Computed values

| crystal | system | theory | remark | result |
|---|---|---|---|---|
| wurtzite AlN alloyed with B at 6.25% of the cation sites | zero external stress, random alloy modelled by one Al45B3N48 SQS | HSE06 | this method missed its lab check | calculated band gap E_g (counting any defect levels) 5.67 eV |
| TiO2 (anatase, 8 f.u. cell, 7 Ge in place of Ti) | one special quasirandom structure, stress-free, space group P-42m | HSE06 on r2SCAN+rVV10 geometries | not checked against measurements | calculated band gap E_g 4.82 eV |
| wurtzite GaN co-doped with Mg (8.33% of cation sites) and Ti (8.33% of cation sites) | (0001)-oriented film at -2% biaxial strain, single Ga40Mg4Ti4N48 special quasirandom structure | LDA | the same calculation in HSE06 missed its lab check | calculated band gap E_g (counting any defect levels) 1.64 eV |
| ZrO2 (T phase, P42/nmc symmetry) | pinned to the (101) surface mesh of the polar phase at -2% biaxial strain, own lowest-energy film orientation | HSE06 on r2SCAN+rVV10 geometries | not checked against measurements | calculated band gap E_g 5.74 eV |
| non-polar orthorhombic (Pbcn) HfO2 with Sc on 6.25% of the cation sites, compensating vacancies on 1.56% of the O sites and uncompensated vacancies on 1.56% of the O sites | zero external stress, random alloy modelled by one Hf30Sc2O62 SQS | HSE06 on r2SCAN+rVV10 geometries | not checked against measurements | calculated band gap E_g (counting any defect levels) 2.27 eV |
| wurtzite GaN alloyed with Lu at 33.3% of the cation sites | (0001)-oriented film at -2% biaxial strain, single Ga32Lu16N48 special quasirandom structure | LDA | the same calculation in HSE06 missed its lab check | calculated band gap E_g (counting any defect levels) 2.31 eV |
| wurtzite GaN co-doped with Zn (12.5% of cation sites) and Ti (12.5% of cation sites) | zero external stress, random alloy modelled by one Ga36Zn6Ti6N48 SQS | PBEsol | the same calculation in HSE06 missed its lab check | calculated band gap E_g (counting any defect levels) 1.24 eV |
| single-layer SnTe with the SnS-type structure | armchair strain: +4%, zigzag axis: fixed, ions relaxed, initial structure: polar | r²SCAN | not checked against measurements | calculated band gap E_g 1.20 eV |
| single-layer NbOBr2 with the NbOI2-type structure | -2% in-plane biaxial strain, relaxed starting from a polar phase | LDA | not checked against measurements; it has no polar well | calculated band gap E_g 0.67 eV |
| tetragonal (P42/nmc) Hf0.5Zr0.5O2:La with La at a cation-site fraction of 12.5% and compensating V_O at an O-site fraction of 3.12% | on a (001) polar-phase template at +2% epitaxial strain, in its own energetically favored orientation, one Hf14Zr14La4O62 quasirandom configuration | HSE06 on r2SCAN+rVV10 geometries | not checked against measurements; the tetragonal cell is distorted, and is tetragonal only on average | calculated band gap E_g (counting any defect levels) 5.29 eV |
| wurtzite AlN alloyed with Gd at 33.3% of the cation sites | (0001) film, equibiaxial strain -1%, one SQS realization (Al32Gd16N48), lowest unconstrained path found for polarization switching in 48 f.u. | HSE06 on r2SCAN+rVV10 geometries | 4f levels left out | calculated band gap E_g (at the transition state) 3.64 eV |
| zinc blende Al0.67Sc0.33N with Mg on 8.33% of the cation sites and Hf on 8.33% of the cation sites | stress-free, one quasi-random Al24Sc16Hf4Mg4N48 cell | r²SCAN | the same calculation in HSE06 missed its lab check | calculated band gap E_g (counting any defect levels) 2.54 eV |
| (Gd,Sc):Hf0.5Zr0.5O2, tetragonal P42/nmc, 6.25% Gd plus 6.25% Sc cation-site substitution with compensating vacancies on 3.12% of O sites | zero external stress, random alloy modelled by one Hf14Zr14Gd2Sc2O62 SQS | r²SCAN | not checked against measurements; 4f levels left out | calculated band gap E_g (counting any defect levels) 4.52 eV |
| rutile TiO2 with 2 Al for Ti and 1 O vacancy in 8 formula units | lowest arrangement found, (101) film at 0% biaxial strain, space group Cm | HSE06 on r2SCAN+rVV10 geometries | not checked against measurements | calculated band gap E_g 3.80 eV |
| Hf0.5Zr0.5O2 in the antipolar orthorhombic phase, space group Pbca (No. 61) | on a (111) polar-phase template at 0% epitaxial strain, in its own energetically favored orientation, one Hf16Zr16O64 quasirandom configuration | r²SCAN | not checked against measurements | calculated band gap E_g 4.49 eV |
| polar orthorhombic (Pca21) HfO2 with Ti on 6.25% of the cation sites | Hf30Ti2O64 SQS (one configuration), (111) film strained biaxially by 0%, collective polarization reversal, o-t-o path | HSE06 on r2SCAN+rVV10 geometries | the tetragonal structure is distorted | calculated band gap E_g (at the transition state) 4.97 eV |